When CdHgTe2 in P3m1 (2 + 2 superlattice) is calculated with DFT-PBEsol, the bulk modulus is 41 GPa.
When CdMgTe2 in P-6m2, No. 187 (4 + 4 superlattice) is calculated with DFT-HSE06, the volume is 27 Å³ per atom.
We ran DFT (LDA) on TaS2 in R-3m, No. 166 and found that its density of states within about 0.4 eV of the Fermi level is 0.440 states/eV per atom.
When Y4Ru2Zn2BC in Pmma (2 + 2 superlattice) is calculated with DFT-HSE06, the density of states within about 0.4 eV of the Fermi level is 0.363 states/eV per atom.
Experimentally, Al2Te3 (phase not stated) has a formation enthalpy of -78 kcal/mol (298 K, combustion microbomb calorimetry). We ran DFT-r2SCAN on Al2Te3 in I41md and found that its energy of formation is -0.5 eV per atom.
When PbCuNi2 in Pmmn, No. 59 is calculated with MACE-MPA-0 (machine-learned potential), the energy of formation is 0.1 eV per atom.
When Cu2InAlS2TeSe in P1 (1 + 1 superlattice) is calculated with SCAN, the theoretical band gap is 0.8 eV.
When RbFe2Se2 in I4/mmm, No. 139 is calculated with SOGGA, the density of states within about 0.4 eV of the Fermi level is 0.641 states/eV per atom, the spin polarisation near the Fermi level is 13.59 % and the largest spin moment on one atom is 2.731 μB.
We ran SevenNet-l3i5 (machine-learned potential) on CoRuHfSc in P4mm, No. 99 and found that its bulk modulus is 155 GPa.
We ran DFT (LDA) on a sheet of Mn2Ga2Se5 (two layers, turned 180°, Se over a deeper Se) (remark: doubtful) and found that its work function is 4.4 eV.
When Sn2NiAuPd in P3m1, No. 156 is calculated with PET-OMat-S (machine-learned potential), the energy of formation is -0.3 eV per atom.
When KRbO2 in Aem2, No. 39 (1 + 1 superlattice) is calculated with mBEEF, the median energy of the optical transitions is 10.06 eV.
When In2S in Cmcm, No. 63 is calculated with PET-MAD-S 1.6 (machine-learned potential), the volume is 25 Å³ per atom.
When ZnCo2Mn2Hf in P-4m2, No. 115 (2 + 2 superlattice) is calculated with DFT-PBEsol, the bulk modulus is 190 GPa.
We ran DFT-PBEsol on MnPd2Ge in Cmcm and found that its density of states within about 0.4 eV of the Fermi level is 0.455 states/eV per atom, its spin polarisation near the Fermi level is -20.37 % and its largest spin moment on one atom is 3.806 μB.
We ran PET-MAD-S 1.6 (machine-learned potential) on MgHfZrPd in P4mm and found that its energy of formation is -0.4 eV per atom.